DFT results

Formula & System & Theory & Remark & Result \\
\hline
bare Co(0001) & In atom (in C2H6In; bonded to 2 C, and to 2 Co of the surface) of the adsorbed product of the step InMe3 → InMe2* + Me*, coverage 1.19 per nm² & r2SCAN+rVV10 & the product may have lower forms & d(In–C) 2.18 Å; shortest In–Co bond length to the surface 2.64 Å; In-Co bond length to surface (max) 2.66 Å; height z (z = 0 at the top heavy atom of the adsorbate-free surface) 2.3 Å \\
Si-O bond breaking by acid hydrolysis (H3O⁺, aqueous) in the Si(OH)3-OSi(OSiH3)3 cluster model of SiO2 & plus 3 explicit H2O, etchant conc. 1 M, proceeding associatively & ωB97M-V/SMD//B3LYP-D4 & this method missed its lab check; probably too high, as the hydronium must stay beside the bond & maximum Gibbs energy rise from the reactants or any minimum to a later transition state at 25 °C 86.2 kJ mol⁻¹; log10 of the pseudo-first-order Eyring rate constant per bond in s⁻¹ at 25 °C and 1 mol/L etchant -2.3; log10 k_Eyring (second order, per bond, k in L mol⁻¹ s⁻¹, dilute limit, 25 °C) -2.3 \\
gallium zinc oxide (amorphous, 1 Ga per 1 Zn) & Zn atom (bonded to 4 O; 3.95 Å from the defect) at an O vacancy holding two H (charge +2; as one H on metal and a hydroxyl; the missing O was bonded to 2 Ga and 1 Zn; nearest metals Zn at 1.7 Å, Ga at 1.8 Å, Ga at 3.0 Å, Ga at 3.1 Å and Ga at 3.6 Å) & HSE06 on r2SCAN geometries & such values missed their lab check; a learned potential made the glass; includes a lasting rearrangement of the glass & ⁶⁷Zn C_Q 22.2 MHz \\
Ir(CH2CHCH2)_ads → Ir_ads + CH2CHCH2_ads on iridium (100) & - & RPBE//rev-vdW-DF2 & an earlier saddle may be higher & forward activation barrier from the adsorbed reactant 0.63 eV \\